Formula  Space group  Theory  Remark  Result
perovskite BaZrS₃  Pnma  HSE06 with spin–orbit coupling  -  undoped carriers of each sign (900 K) 3.5e+15 per cm³
BaCd₂Ge₂  I4/mmm  r2SCAN with spin–orbit coupling  The undoped crystal's own electrons and holes change the coefficient by 10 μV/K or more up to 10²¹ per cm³ at 300 K, up to 10²¹ at 600 K and up to 10²¹ at 900 K, and the second set's often at heavier doping and lower temperature too. Those values, of which some even have their sign reversed, hang on the overlap, and on giving electrons and holes the same relaxation time. r2SCAN can close a real gap  undoped carriers of each sign (300 K) 6.3e+20 per cm³; undoped carriers of each sign (600 K) 6.9e+20 per cm³; undoped carriers of each sign (900 K) 8e+20 per cm³
TaN  I4₁md  r2SCAN with spin–orbit coupling  The undoped crystal's own electrons and holes change the coefficient by 10 μV/K or more up to 10¹⁸ per cm³ at 600 K and up to 10¹⁹ at 900 K, and the second set's often at heavier doping and lower temperature too. Those values hang on the gap, and on giving electrons and holes the same relaxation time. r2SCAN usually makes a gap too narrow. HSE06 gives these bands a gap of 0.75 eV  undoped carriers of each sign (300 K) 4.4e+14 per cm³; undoped carriers of each sign (600 K) 2.3e+17 per cm³; undoped carriers of each sign (900 K) 2.8e+18 per cm³
FeSi₄P₄  P1  HSE06 with spin–orbit coupling  -  undoped carriers of each sign (900 K) 2.2e+15 per cm³
ordered CuIn₀.₅Ga₀.₅S₂  I4̄2m  r2SCAN with spin–orbit coupling  The undoped crystal's own electrons and holes change the coefficient by 10 μV/K or more up to 10¹⁸ per cm³ at 600 K and up to 10¹⁹ at 900 K, and the second set's often at heavier doping and lower temperature too. Those values, of which some even have their sign reversed, hang on the gap, and on giving electrons and holes the same relaxation time. r2SCAN usually makes a gap too narrow. HSE06 gives these bands a gap of 1.42 eV  undoped carriers of each sign (300 K) 1.1e+14 per cm³; undoped carriers of each sign (600 K) 1e+17 per cm³; undoped carriers of each sign (900 K) 1.4e+18 per cm³
AgInTeS₄  Imma  r2SCAN with spin–orbit coupling  The undoped crystal's own electrons and holes change the coefficient by 10 μV/K or more up to 10¹⁸ per cm³ at 600 K and up to 10¹⁹ at 900 K, and the second set's often at heavier doping and lower temperature too. Those values, of which some even have their sign reversed, hang on the gap, and on giving electrons and holes the same relaxation time. r2SCAN usually makes a gap too narrow. HSE06 gives these bands a gap of 1.16 eV  undoped carriers of each sign (600 K) 6.8e+16 per cm³; undoped carriers of each sign (900 K) 1.7e+18 per cm³
CuGaSnSe₄  I4̄  HSE06 with spin–orbit coupling  -  undoped carriers of each sign (900 K) 1.1e+16 per cm³
ordered Sb₂Se₁.₅S₁.₅  Pmc2₁  r2SCAN with spin–orbit coupling  The undoped crystal's own electrons and holes change the coefficient by 10 μV/K or more up to 10¹⁸ per cm³ at 900 K, and the second set's often at heavier doping and lower temperature too. Those values hang on the gap, and on giving electrons and holes the same relaxation time. r2SCAN usually makes a gap too narrow. HSE06 gives these bands a gap of 1.40 eV  undoped carriers of each sign (600 K) 3.7e+15 per cm³; undoped carriers of each sign (900 K) 2.5e+17 per cm³
BaSb₃  C2/m  HSE06 with spin–orbit coupling  -  undoped carriers of each sign (300 K) 2.1e+20 per cm³; undoped carriers of each sign (600 K) 2.3e+20 per cm³; undoped carriers of each sign (900 K) 2.6e+20 per cm³
Sc₂SiS  R3̄m  HSE06 with spin–orbit coupling  -  undoped carriers of each sign (300 K) 1.4e+21 per cm³; undoped carriers of each sign (600 K) 1.4e+21 per cm³; undoped carriers of each sign (900 K) 1.5e+21 per cm³
AgHg2InS4  Cm  r2SCAN with spin–orbit coupling  The undoped crystal's own electrons and holes change the coefficient by 10 μV/K or more up to 10¹⁹ per cm³ at 300 K, up to 10²⁰ at 600 K and up to 10²⁰ at 900 K, and the second set's often at heavier doping and lower temperature too. Those values, of which some even have their sign reversed, hang on the gap, and on giving electrons and holes the same relaxation time. r2SCAN usually makes a gap too narrow. HSE06 gives these bands a gap of 0.68 eV  undoped carriers of each sign (300 K) 7.1e+17 per cm³; undoped carriers of each sign (600 K) 4.7e+18 per cm³; undoped carriers of each sign (900 K) 1.3e+19 per cm³
orthorhombic GeS  -  r2SCAN with spin–orbit coupling  -  undoped carriers of each sign (600 K) 2.9e+14 per cm³; undoped carriers of each sign (900 K) 4.6e+16 per cm³
Sn₂P₂Se₆  P2₁/c  HSE06 with spin–orbit coupling  -  undoped carriers of each sign (900 K) 5.7e+15 per cm³
Sr₂MgSbAs  Cmc2₁  r2SCAN with spin–orbit coupling  -  undoped carriers of each sign (600 K) 5.7e+14 per cm³; undoped carriers of each sign (900 K) 5.3e+16 per cm³
Ca₂Bi  I4/mmm  HSE06 with spin–orbit coupling  -  undoped carriers of each sign (300 K) 1.1e+16 per cm³; undoped carriers of each sign (600 K) 2.7e+18 per cm³; undoped carriers of each sign (900 K) 2.2e+19 per cm³
gamma-InSe  -  r2SCAN with spin–orbit coupling  The undoped crystal's own electrons and holes change the coefficient by 10 μV/K or more up to 10¹⁸ per cm³ at 900 K, and the second set's often at heavier doping and lower temperature too. Those values hang on the gap, and on giving electrons and holes the same relaxation time. r2SCAN usually makes a gap too narrow. HSE06 gives these bands a gap of 1.13 eV  undoped carriers of each sign (600 K) 4.2e+15 per cm³; undoped carriers of each sign (900 K) 1.2e+17 per cm³